DFT results

C11H10N4O3S2 (space group #2) by r²SCAN+rVV10 shifted to the HSE06 gap → onset of direct absorption at 1 per μm 3.47 eV, calculated onset above band gap 0.02 eV, onset of direct absorption at 10 per μm 3.59 eV, direct absorption at 589 nm 0.00 per μm, efficiency of an ideal solar cell 0.5 μm thick by direct absorption 1.3 %
YAuS2 (space group R-3m) by r²SCAN+rVV10 shifted to the HSE06 gap → onset of direct absorption at 1 per μm 3.51 eV, calculated onset above band gap 0.76 eV, onset of direct absorption at 10 per μm 3.73 eV, direct absorption at 589 nm 0.00 per μm, efficiency of an ideal solar cell 0.5 μm thick by direct absorption 0.9 %
BaVO2(AsO4) (space group #14) by r²SCAN shifted to the HSE06 gap → onset of direct absorption at 1 per μm 4.32 eV, calculated onset above band gap 0.04 eV, onset of direct absorption at 10 per μm 4.64 eV, direct absorption at 589 nm 0.00 per μm, efficiency of an ideal solar cell 0.5 μm thick by direct absorption 0.0 %
C14H38N8NiO12 (space group #2) by r²SCAN+rVV10 shifted to the HSE06 gap → onset of direct absorption at 1 per μm 3.93 eV, calculated onset above band gap 0.94 eV, onset of direct absorption at 10 per μm 4.16 eV, direct absorption at 589 nm 0.00 per μm, efficiency of an ideal solar cell 0.5 μm thick by direct absorption 0.8 %
Li2PtH4 (space group #139) by r²SCAN shifted to the HSE06 gap → onset of direct absorption at 1 per μm 3.30 eV, calculated onset above band gap 0.32 eV, onset of direct absorption at 10 per μm 3.67 eV, direct absorption at 589 nm 0.00 per μm, efficiency of an ideal solar cell 0.5 μm thick by direct absorption 2.0 %
gillespite-type BaCrSi4O10 by r²SCAN+U shifted to the HSE06 gap → onset of direct absorption at 1 per μm 4.92 eV, calculated onset above band gap 0.66 eV, onset of direct absorption at 10 per μm 5.76 eV, direct absorption at 589 nm 0.00 per μm, efficiency of an ideal solar cell 0.5 μm thick by direct absorption 0.0 %
CdCl2-type nickel dioxide by r²SCAN+U+rVV10 shifted to the HSE06 gap → onset of direct absorption at 1 per μm 2.89 eV, calculated onset above band gap 0.33 eV, onset of direct absorption at 10 per μm 3.06 eV, direct absorption at 589 nm 0.00 per μm, efficiency of an ideal solar cell 0.5 μm thick by direct absorption 5.1 %
Ac(CN2)I (space group #11) by r²SCAN shifted to the HSE06 gap → onset of direct absorption at 1 per μm 4.50 eV, calculated onset above band gap 0.73 eV, onset of direct absorption at 10 per μm 4.93 eV, direct absorption at 589 nm 0.00 per μm, efficiency of an ideal solar cell 0.5 μm thick by direct absorption 0.0 %